First-principles data

- ScReB2 (#62): DFT (PBE) degree of current spin polarization (negative when minority-spin dominated) 0.0 %
- Mo3AlSi5 (C2): r2SCAN meta-GGA degree of current spin polarization (negative when minority-spin dominated) 0.0 %, minimum plasma frequency over all directions 1.70 eV, largest principal plasma frequency 3.65 eV, ρ0λ 29.8 10⁻¹⁶ Ω m², ρ0λ along the optimal transport axis 14.5 10⁻¹⁶ Ω m², product of bulk resistivity and mean free path along the least favourable axis 66.1 10⁻¹⁶ Ω m²
- Ca3Hg4Po (#166): r2SCAN meta-GGA degree of current spin polarization (negative when minority-spin dominated) 0.0 %, minimum plasma frequency over all directions 0.51 eV, largest principal plasma frequency 3.80 eV, ρ0λ 34.7 10⁻¹⁶ Ω m², ρ0λ along the optimal transport axis 23.6 10⁻¹⁶ Ω m², product of bulk resistivity and mean free path along the least favourable axis 619.0 10⁻¹⁶ Ω m²
- Li2PdPt (#58): r²SCAN+rVV10 degree of current spin polarization (negative when minority-spin dominated) 0.0 %, r.m.s. velocity on the Fermi surface 8.49 10⁵ m/s, minimum plasma frequency over all directions 3.24 eV, ρ0λ 10.3 10⁻¹⁶ Ω m², ρ0λ along the optimal transport axis 6.8 10⁻¹⁶ Ω m², product of bulk resistivity and mean free path along the least favourable axis 35.7 10⁻¹⁶ Ω m²
- LaPd2Si (#62): r2SCAN meta-GGA degree of current spin polarization (negative when minority-spin dominated) 0.0 %, minimum plasma frequency over all directions 1.60 eV, largest principal plasma frequency 2.58 eV, ρ0λ 31.5 10⁻¹⁶ Ω m², ρ0λ along the optimal transport axis 25.2 10⁻¹⁶ Ω m², product of bulk resistivity and mean free path along the least favourable axis 62.2 10⁻¹⁶ Ω m²
- Sr3Ag2Te2 (R-3m): r2SCAN meta-GGA degree of current spin polarization (negative when minority-spin dominated) 0.0 %, minimum plasma frequency over all directions 0.08 eV, largest principal plasma frequency 2.65 eV, ρ0λ 80.4 10⁻¹⁶ Ω m², ρ0λ along the optimal transport axis 53.7 10⁻¹⁶ Ω m², Fermi speed 6.20 10⁵ m/s
- MgPdBe4 (#216): r²SCAN+rVV10 degree of current spin polarization (negative when minority-spin dominated) 0.0 %, Fermi speed 3.80 10⁵ m/s, minimum plasma frequency over all directions 2.02 eV, ρ0λ 47.3 10⁻¹⁶ Ω m², ρ0λ along the optimal transport axis 47.3 10⁻¹⁶ Ω m², product of bulk resistivity and mean free path along the least favourable axis 47.3 10⁻¹⁶ Ω m²
- BaIr2As2 (#139): r²SCAN+rVV10 degree of current spin polarization (negative when minority-spin dominated) 0.0 %, r.m.s. velocity on the Fermi surface 5.18 10⁵ m/s, minimum plasma frequency over all directions 4.13 eV, ρ0λ 15.5 10⁻¹⁶ Ω m², ρ0λ along the optimal transport axis 14.6 10⁻¹⁶ Ω m², product of bulk resistivity and mean free path along the least favourable axis 15.9 10⁻¹⁶ Ω m²